Simulation summary

PtCs₂I₄Cl₂ (P4₂/mnm) by r2SCAN meta-GGA => ΔH_f -1.14 eV per atom
calcium ruthenium oxide CaRu₂O₅ (Pnma) by HSE06 hybrid DFT => maximum atomic magnetic moment μ_max 0.77 Bohr magnetons, saturation magnetization 0.00 T